Computed values

Formula & Method & Formation energy referenced to the atom in crystalline Si [eV] \\
\hline
silicon atom jump along Si(0)–Si(II)–O at entry 30 (2.35 Å Si–Si bond, 144° Si–O–Si angle) of a rough interface between Si(001) and SiO$_2$ & HSE & 4.25 \\